- Si, zinc–zinc complex (Zn_Si–Zn_Si), charge -1, spin 1/2, about C2h symmetry, nucleus: Si with 4 Si at 2.35 to 2.36 Å, 3.81 Å from the atom with the most spin, mean of 4 alike: HSE06 (remark: probably depends on the cell's size) net spin on the atom (in its Voronoi cell) 0.016 electrons, net s spin on the atom (in its PAW sphere) 0.001 electrons, net p spin on the atom (in its PAW sphere) 0.008 electrons, net d spin on the atom (in its PAW sphere) 0.001 electrons
- amorphous SiO2 surface with OH at an areal density of 4.1 nm⁻², F atom (in a molecule with no bond to the surface; bonded to Cl) of intact adsorbed ClF3, coverage 0.69 per nm²: PBEsol ΔSCF on r2SCAN+rVV10 geometries (remark: not checked against measurements; one small patch, and a learned potential made the glass; the surface is metastable, as it has a lower form; less sure, as electrons probably drifted into a level that the hole pulls down) core-level F 1s binding-energy shift (relative to F bonded to Cl in gaseous ClF3, 1.61 Å from its heavy neighbour) -1.70 eV
- the gas-phase dissociative electron attachment e⁻ + SnOBr2 → SnBr2 + O⁻: r2SCAN-D4//ωB97X-D3(BJ) (remark: not checked against measurements) thermochemical threshold energy at 0 K 1.06 eV
- perovskite KTaO3, (001) film at -3% biaxial strain, space group P4mm, pseudocubic axes a ≤ b, single domain at 0 K and fixed strain: PBEsol (remark: the same calculation in r2SCAN+rVV10 missed its lab check; functionals give different space groups; the soft mode is very sensitive to the pseudopotentials) permittivity between fields of ±1 MV/cm (normal to the film) 15.7, polarization induced by 1 MV/cm (normal to the film, in the stiffer sense) 1.28 μC/cm², energy density stored at 1 MV/cm (normal to the film, in the stiffer sense) 0.63 J/cm³
- reaction Ta(N(CH3)2)5* + H* → Ta(N(CH3)2)4* + HN(CH3)2* on Si-terminated TaSi2(10-12): r2SCAN+rVV10//rev-vdW-DF2 (remark: this method puts whole depositions too far uphill) reaction energy (each species adsorbed separately) -1.84 eV
- an O dangling bond (backed by one Si) near the interface of SiO2 on Si(001) (model 2), 3.8 Å into the amorphous SiO2 from interface 2: HSE06 (remark: one site in one model; one charge is only metastable; its depth differs with its charge; this method missed its lab check) transition level above valence band of Si (0/-1) -0.39 eV, transition level below conduction band of Si (0/-1) 1.51 eV, transition level above valence band of amorphous SiO2 (0/-1) 3.34 eV, transition level below conduction band of amorphous SiO2 (0/-1) 4.13 eV
- monoclinic HfO2 [P21/c], Hg on Hf's site, net spin 1 μB at charge -3 and 0 μB at charge -4, in a metastable form at charge -3: HISS (remark: one charge is never the lowest (negative U); it has rearranged away from the named sites; the host also self-traps holes; such values missed their lab check) vertical emission energy if radiative (hole capture at charge -4) 3.14 eV, vertical photoionization energy (hole release from charge -3) 6.28 eV
- TiN(111) capped by 1 ML O in the next-layer N positions, with one in three O bearing H, (dimethylamino)trimethylsilane adsorbed, 0.93 nm² cell: r2SCAN+rVV10 change in the cell's dipole moment on adsorption (positive if its positive end points outward) 0.33 e Å, change in work function on adsorption -0.64 eV, zero-point correction to the adsorption energy 0.02 eV, harmonic entropy of adsorption (250 °C, 1 bar) -196 J/(mol K)